First-principles data

Task: estimate the r2SCAN result for N at an interstitial site adjacent to H at an interstitial site in monoclinic HfO2 [P21/c] (total spin moment of 1 μB in the +3 charge state and 0 μB in the +2 charge state, with a metastable structure in the +2 charge state) (remark: the pair isn't bound at some charges; other motions may carry the capture; from an extrapolated curve; such barriers missed their lab check, and real ones can be far lower).
Answer: E_b (Marcus), electron capture, q = +3 0.42 eV

Q: What does B2GP-PLYP-D3(BJ)//ωB97X-D3(BJ) give for gaseous GeS (name: germanium monosulfide)?
A: The IE_v is 10.25 eV.

Q: What does transition-state theory with Eckart tunneling on PBE0-D3(BJ)//ωB97X-D3(BJ) give for the homogeneous gas reaction in which SiHCl3 and BCl3 swap ligands to yield SiCl4 and BHCl2 (remark: not checked against measurements)?
A: The log₁₀[k_∞(100 °C)/(cm³ molec⁻¹ s⁻¹)] is -29.1, the log₁₀[k_∞(200 °C)/(cm³ molec⁻¹ s⁻¹)] is -26.1, the log₁₀[k_∞(300 °C)/(cm³ molec⁻¹ s⁻¹)] is -24.0 and the log₁₀[k_∞(400 °C)/(cm³ molec⁻¹ s⁻¹)] is -22.6.

Q: What does binary-encounter-Bethe (BEB) theory on Hartree-Fock orbitals with an ωB97M-V threshold give for gaseous SiClI (name: chloroiodosilylene) (remark: not checked against measurements)?
A: The k_ion (Maxwellian electrons, k_BT = 2 eV) is 5.3e-16 m³/s, the k_ion (Maxwellian electrons, k_BT = 3 eV) is 3.9e-15 m³/s, the k_ion (Maxwellian electrons, k_BT = 5 eV) is 2.2e-14 m³/s and the k_ion (Maxwellian electrons, k_BT = 10 eV) is 1e-13 m³/s.

Task: estimate the LDA result for the polar Pca2₁ phase of HfO2 with 6.25 cat.% Ti ((111)-oriented film, ε = -3% (biaxial), one Hf30Ti2O64 special quasirandom structure, monodomain, x1 along the long cell axis, x3 along P referenced to fluorite) (remark: not checked against measurements).
Answer: stiffness matrix element C11 492 GPa, stiffness matrix element C22 436 GPa, stiffness matrix element C33 391 GPa, stiffness matrix element C23 151 GPa, stiffness matrix element C13 164 GPa and stiffness matrix element C12 217 GPa

Q: What does HSE06 on r2SCAN geometries give for an O atom (bonded to 3 In at 1.99 to 2.11 Å) in non-crystalline In2O3 (defect-free quenched configuration #3) (remark: such values missed their lab check; a learned potential made the glass)?
A: The C_Q(¹⁷O) is 5.33 MHz.

Q: What does ωB97M-V//ωB97X-D3(BJ) give for gaseous SOCl (name: chlorooxosulfur) (remark: a ground state's spin is unsure)?
A: The Cl 3p character of the excess-electron orbital in the relaxed anion is 86 %, the S 3p character of the excess-electron orbital in the relaxed anion is 10 % and the RMS radius of the excess-electron orbital in the relaxed anion is 1.6 Å.

Q: What does r2SCAN give for wurtzite AlN doped with 8.33% B on the cation sites ((0001)-oriented film at +1% biaxial strain, single Al44B4N48 special quasirandom structure) (remark: the same calculation in r2SCAN+rVV10 missed its lab check)?
A: The high-frequency relative permittivity ε_∞ perpendicular to c is 4.28 and the ε_∞,∥ is 4.44.

Task: estimate the TASK on r2SCAN geometries result for hydrogen-doped P6₃mc ZnO with 2.08% substitution on the oxygen sublattice (8.8×10²⁰ dopant atoms/cm³) (periodic dopant array, charge state q = 0, cell fixed to the undoped r2SCAN lattice, local symmetry 3m, no SOC) (remark: the same calculation in HSE06 missed its lab check; another form is close in energy, and other methods may prefer it).
Answer: computed doped-minus-undoped band gap difference using the host-like band edges 0.122 eV

Task: estimate the TASK on r2SCAN+rVV10 geometries result for a ferroelectric Pca2_1 Hf0.5Zr0.5O2(111) film sandwiched between Ru(0001) electrodes under short-circuit conditions (6 cation planes thick, ordered alloy, hcp Ru strained to fit the film, abrupt single-domain model, polarization counted from cubic fluorite, with Nb in place of all the outermost cations and 1/2 O added for each outermost cation at its top interface, polarized away from the top interface) (remark: not checked against measurements).
Answer: ΔΦ_Bn (top interface, vs. stoichiometric interface) -0.55 eV

Q: What does RPA+rSE@PBEsol//r2SCAN+rVV10 give for TiCl4 adsorbed on Si0.5Ge0.5(100), with OH on each dimer's Si and H on its Ge, on alternate sides of the row (coverage 0.82 per nm², intact) (remark: not checked against measurements; one random arrangement of the alloy)?
A: The adsorption energy, defined as E(adsorbate/surface) − E(surface) − E(free adsorbate) is -1.16 eV.

Task: estimate the scalar-relativistic ωB97M-V result for a pair of neutral Zn and Sr atoms in vacuum (lowest state found, E(AB) − E(A) − E(B)) (remark: not checked against measurements).
Answer: interaction potential at an internuclear distance of 2 Å 5.149 eV, interaction potential at an internuclear distance of 2.2 Å 3.252 eV, interaction potential at an internuclear distance of 2.4 Å 2.096 eV, interaction potential at an internuclear distance of 2.6 Å 1.216 eV, interaction potential at an internuclear distance of 2.8 Å 0.674 eV and interaction potential at an internuclear distance of 3 Å 0.349 eV

Task: estimate the scalar-relativistic CCSD(T) result for a pair of neutral Cr and Rb atoms in vacuum (energies in the center-of-mass system, collision at zero impact parameter, lowest state found) (remark: not checked against measurements).
Answer: classical turning point at 3 eV 1.959 Å, classical turning point at 10 eV 1.637 Å, classical turning point at 30 eV 1.353 Å, classical turning point at 300 eV 0.809 Å, classical turning point at 1000 eV 0.570 Å and classical turning point at 3000 eV 0.3931 Å

Q: What does r2SCAN give for an O atom (bonded to 2 In and 2 Zn; 2.52 Å from the defect) at an O vacancy (charge 0; the missing O was bonded to 2 In and 2 Zn; nearest metals In at 1.6 Å, Zn at 1.8 Å, Zn at 2.1 Å, In at 2.3 Å and Ga at 3.7 Å) in amorphous indium gallium zinc oxide with an atomic ratio of In:Ga:Zn = 5:1:6 (remark: not checked against measurements; a learned potential made the glass; with the core hole its sign may differ)?
A: The O 1s XPS binding energy shift (initial-state approximation) referenced to the mean of all O sites in the defect-free film is 0.14 eV and the initial-state oxygen 1s core-electron binding energy minus that of the same atom without the defect is 0.26 eV.

Q: What does ωB97M-V//ωB97X-D3(BJ) give for the gas-phase dissociation COBr → CBr + O (remark: not checked against measurements)?
A: The bond dissociation energy (BDE) at 0 K is 7.66 eV.

Task: estimate the ωB97X-D3(BJ) result for gaseous As(OMe)3 (name: trimethoxyarsine).
Answer: Hirshfeld charge q(As) 0.44 e, minimum Hirshfeld charge of any OMe ligand -0.15 e and max q_Hirshfeld(OMe ligand) -0.14 e

Q: What does HSE06 give for a single oxygen vacancy with 2 extra H near the amorphous SiO2/amorphous InGaZnO4 heterointerface (model 2) (1.2 Å into the a-InGaZnO4 from interface 1) (remark: one site in one model; the defect moves or rebonds away from this site; a nearby site is lower; a lower structure may be missing; the passivant doesn't stay bonded at the defect; binding against interstitial H probably comes from the glass's unlike sites, not an attraction; an unsure charge correction; not checked against measurements)?
A: The energy gained by binding 2 separate interstitial H atoms from 5.0 Å into a-InGaZnO4 (positive if bound), E_F at the middle of the a-InGaZnO4 band gap is 0.42 eV.

Q: What does r2SCAN give for 6.25 cat.% La-doped tetragonal (P42/nmc) ZrO2 with charge-compensating vacancies on 1.56% of the oxygen sites and the dopants filling consecutive cation planes perpendicular to the c axis of the polar phase (Zr30La2O63 cell at its equilibrium lattice parameters) (remark: the same calculation in r2SCAN+rVV10 missed its lab check)?
A: The energy difference from the polar Pca2_1 phase, E − E(Pca2_1) is 2.9 meV per formula unit.

Q: What does HSE06 give for interstitial Ta in β-Si3N4 [P63/m] (charge 0, spin 1/2, about S6 symmetry, nucleus: Si with 4 N at 1.73 to 1.75 Å, 3.48 Å from the atom with the most spin, mean of 6 alike)?
A: The spin-up minus spin-down electron count in the atom's Voronoi cell is 0.003 electrons.

Task: estimate the a collision-limit estimate on r2SCAN-D4//PBE0-D3(BJ) result for the gas-phase reaction AlCpCl2 → AlCpCl + Cl (remark: not checked against measurements).
Answer: log₁₀ of the upper-bound high-pressure-limit rate coefficient in s⁻¹ at 200 °C -34.2, log₁₀ of the upper-bound high-pressure-limit rate coefficient in s⁻¹ at 300 °C -25.3 and log₁₀ of the upper-bound high-pressure-limit rate coefficient in s⁻¹ at 400 °C -19.1

Task: estimate the r2SCAN+rVV10//rev-vdW-DF2 result for the reaction 8 Al(C2H5)3(g) + RuCl2(CO)3(g) → RuAl6(s) + 2 AlCl(g) + 12 C2H4(g) + 12 C2H6(g) + 3 CO(g) (remark: this method missed its lab check, putting depositions too far uphill).
Answer: reaction energy without zero-point or thermal corrections 3.57 eV, thermodynamic driving force as ΔG of reaction at 200 °C, each gas at 1 bar -9.21 eV, thermodynamic driving force as ΔG of reaction at 300 °C, each gas at 1 bar -11.69 eV and thermodynamic driving force as ΔG of reaction at 400 °C, each gas at 1 bar -14.10 eV

Task: estimate the HSE06 result for H_i in amorphous InGaZnO4 with a low mass density of 5.24 g/cm³ (averaged across sites) (remark: a learned potential made the glass; not checked against measurements; the RPA puts such levels lower in energy; some of its traps are shallow in r2SCAN, and may ionise in a larger cell).
Answer: trap depth E_c − E_t (+/-) -0.42 eV and E_C − ε(+1/-1) after any downhill hop in each charge state -0.42 eV

Q: What does optB88-vdW//rev-vdW-DF2 give for Al(acac)(CH3)2 adsorbed on Al-terminated θ-CuAl2(001) (acac: acetylacetonate) (remark: the same calculation in rev-vdW-DF2 missed its lab check on binding energies)?
A: The ΔG_ads (harmonic approximation, 200 °C, 10 Pa) is -0.55 eV, the ΔG_ads (harmonic approximation, 300 °C, 10 Pa) is -0.21 eV and the ΔG_ads (harmonic approximation, 400 °C, 10 Pa) is 0.12 eV.

Q: What does PBEsol ΔSCF on r2SCAN+rVV10 geometries give for a C atom (in C6H17HfN2O; bonded to 3 H and C; one of 2 alike) of the adsorbed product of the step O-Hf(NEtMe)3* + H2O → O-Hf(NEtMe)2(OH)* + HNEtMe (earlier: Hf(NEtMe)4 binds at O-H and loses NEtMe as HNEtMe) on hydroxylated alpha-phase Al2O3 (0001) with 15.3 × 10¹⁴ bridging OH groups per cm² (coverage = 0.73/nm2) (remark: not checked against measurements; the product may have lower forms)?
A: The C 1s XPS chemical shift with respect to C bonded to 3 H and one C in gaseous tetrakis(ethylmethylamido)hafnium is -1.33 eV.